DFT-r2SCAN predicts that substitutional Cl at the Al site of the Σ5 (210)[001] symmetric tilt grain boundary in CsCl-type RuAl (lowest-energy site, one solute atom per 1.19 nm²) has a shortest Cl-Ru distance from the solute of 2.29 Å, a shortest Cl-Al distance from the solute of 2.76 Å, a Bader charge of the Cl solute of -0.62 e and a Voronoi volume of the Cl solute of 14.2 Å³.